crystal  symmetry  case  method  result  experimental value
K5H4Cl  R-3m, #166  -  HSE  threshold energy for strong absorption (10 per micrometer) 4.718 eV; 589 nm reflectivity 5.419 %; 589 nm refractive index 1.607; k (589 nm) 0.000; 193 nm refractive index 1.683; k (193 nm) 0.993  -
BaMgBiTaO6  F-43m, #216  -  GGA-PBEsol  electron effective mass m* 0.28 m_0  -
CdSnAsSb  Cc, #9  uniaxially strained by +1% along [001]  optPBE-vdW  V/N 33 Å³/atom  -
Mn5Co6Cd  Cmmm, #65  -  r²SCAN  net spin moment 1.8 μ_B/atom  -
CS14  R-3m  at 4.5 GPa  r²SCAN+D3(BJ)  lowest zone-centre optic mode frequency (negative when imaginary) 37.17 1/cm  -
ordered PtS1.6Se0.4  P-3m1, #164  -  HSE06+D3  calculated energy band gap 1.2 eV  -
VPtTe4  P2/m, #10  -  r²SCAN+rVV10  net spin moment 0.3 μ_B/atom  -
NpSn3  P4/mmm  +1.5% biaxial strain in the (100) plane  MGGAC  average DOS within approximately ±0.4 eV of the Fermi level 0.495 states/eV per atom; largest on-site spin moment 3.814 μ_B  unstrained NpSn3 (Pm-3m): ordered moment 0.28 μB (for Np)